Simulation summary

compound  case  method  remark  result
a-InGaZnO4 (cooling rate 270 K/ps)  In atom (bonded to 6 O at 2.11 to 2.28 Å), pristine, quenched model 8  r2SCAN  such values missed their lab check, which had only other elements; a learned potential made the glass  nuclear quadrupole interaction constant C_Q(¹¹⁵In) -180 MHz; electric field gradient asymmetry parameter 0.76
beta-Ga2O3  substitutional platinum impurity at the gallium site (PtGa), q = +1 defect at the Ga(oct) position  r2SCAN  -  distance of the platinum atom from its nominal lattice position 0.08 Å